Simulation summary

crystal  system  functional  remark  result
amorphous ZrO2  Ta on Zr's site  DFT-HSE06  this method missed its lab check; a learned potential made the glass  standard deviation of the vertical +1 → 0 trap level above the valence band edge, taken over sites 0.06 eV; standard deviation of the vertical 0 → +1 trap level above the valence band edge, taken over sites 0.28 eV; standard deviation of the vertical -1 → 0 trap level above the valence band edge, taken over sites 0.11 eV
InGaZnO₄ glass  Co_Ga defect  DFT-HSE06  this method missed its lab check; a learned potential made the glass  standard deviation of the vertical +1 → 0 trap level above the valence band edge, taken over sites 0.16 eV; standard deviation of the vertical 0 → +1 trap level above the valence band edge, taken over sites 0.21 eV; standard deviation of the vertical -1 → 0 trap level above the valence band edge, taken over sites 0.20 eV
AlN glass  Hf_Al defect  DFT-HSE06  this method missed its lab check in oxides; a learned potential made the glass; only 2 of 6 sites gave a value  standard deviation of the vertical -1 → 0 trap level above the valence band edge, taken over sites 0.18 eV
Al₂O₃ glass  Rh_Al defect  DFT-HSE06  this method missed its lab check; a learned potential made the glass  standard deviation of the vertical +1 → 0 trap level above the valence band edge, taken over sites 0.21 eV; standard deviation of the vertical 0 → +1 trap level above the valence band edge, taken over sites 0.30 eV; standard deviation of the vertical 0 → -1 trap level above the valence band edge, taken over sites 0.58 eV; standard deviation of the vertical -1 → 0 trap level above the valence band edge, taken over sites 0.36 eV; standard deviation of the vertical -2 → -1 trap level above the valence band edge, taken over sites 0.62 eV
HfO₂ glass  Feᵢ defect  DFT-HSE06  this method missed its lab check; a learned potential made the glass  standard deviation of the vertical +4 → +3 trap level above the valence band edge, taken over sites 0.23 eV; standard deviation of the vertical +3 → +2 trap level above the valence band edge, taken over sites 0.43 eV; standard deviation of the vertical +2 → +3 trap level above the valence band edge, taken over sites 0.23 eV; standard deviation of the vertical +2 → +1 trap level above the valence band edge, taken over sites 0.10 eV; standard deviation of the vertical +1 → +2 trap level above the valence band edge, taken over sites 0.25 eV; standard deviation of the vertical 0 → +1 trap level above the valence band edge, taken over sites 0.32 eV
SiN₁.₃₃₃ glass  Cl_N defect  DFT-HSE06  this method missed its lab check in oxides; a learned potential made the glass  standard deviation of the vertical +1 → 0 trap level above the valence band edge, taken over sites 0.84 eV
amorphous Si4O5N2  F on O's site  DFT-HSE06  this method missed its lab check in oxides; a learned potential made the glass; HSE06 spreads holes too much in silica; only 3 of 6 sites gave a value; often inside a band  standard deviation of the vertical 0 → -1 trap level above the valence band edge, taken over sites 0.32 eV
amorphous HfAl2O5  interstitial Cu  DFT-HSE06  this method missed its lab check; a learned potential made the glass; only 2 of 6 sites gave a value  standard deviation of the vertical 0 → +1 trap level above the valence band edge, taken over sites 0.41 eV; standard deviation of the vertical 0 → -1 trap level above the valence band edge, taken over sites 0.28 eV
LaAlO₃ glass  Zn_Al defect  DFT-HSE06  this method missed its lab check; a learned potential made the glass  standard deviation of the vertical 0 → -1 trap level above the valence band edge, taken over sites 0.38 eV
La₂O₃ glass  Hᵢ defect  DFT-HSE06  this method missed its lab check; a learned potential made the glass  standard deviation of the vertical 0 → +1 trap level above the valence band edge, taken over sites 0.22 eV; standard deviation of the vertical -1 → 0 trap level above the valence band edge, taken over sites 0.13 eV
HfSiO₄ glass  H_O defect  DFT-HSE06  this method missed its lab check; a learned potential made the glass; only 2 of 6 sites gave a value  standard deviation of the vertical +1 → 0 trap level above the valence band edge, taken over sites 0.07 eV
Al₂SiO₅ glass  Hf_Al defect  DFT-HSE06  this method missed its lab check; a learned potential made the glass; HSE06 spreads holes too much in silica  standard deviation of the vertical 0 → +1 trap level above the valence band edge, taken over sites 0.40 eV; standard deviation of the vertical -1 → 0 trap level above the valence band edge, taken over sites 1.24 eV
Hf₂Si₂N₂O₅ glass  Nb_Hf defect  DFT-HSE06  this method missed its lab check in oxides; a learned potential made the glass  standard deviation of the vertical +1 → 0 trap level above the valence band edge, taken over sites 0.13 eV; standard deviation of the vertical 0 → +1 trap level above the valence band edge, taken over sites 0.44 eV; standard deviation of the vertical -1 → 0 trap level above the valence band edge, taken over sites 0.38 eV
TiO₂ glass  Sc_Ti defect  DFT-HSE06  this method missed its lab check; a learned potential made the glass; only 3 of 6 sites gave a value  standard deviation of the vertical 0 → -1 trap level above the valence band edge, taken over sites 0.45 eV